We ran r²SCAN on an O atom (bonded to 1 In and 2 Ga; 2.64 Å from the defect) at an O vacancy holding one H (charge -1; as H on metal; the missing O was bonded to 2 In and 2 Ga; nearest metals Ga at 2.1 Å, In at 2.4 Å, Ga at 2.4 Å, In at 2.8 Å and In at 3.2 Å) in a-InGaZnO4 cooled at a rate of 270 × 10¹² K/s (remark: not checked against measurements; a learned potential made the glass; it may ionize in a larger cell; metals trap two of the electrons, and in HSE06 such forms are almost never as stable as charge +1; includes a lasting rearrangement of the glass; without the cell's charged background, about 0.2 eV higher per unit of positive charge; with the core hole its sign may differ) and found that its initial-state O 1s binding-energy shift (relative to its element's mean in the defect-free film) is -0.04 eV and its initial-state O 1s binding-energy shift (relative to the same atom without the defect) is 0.04 eV.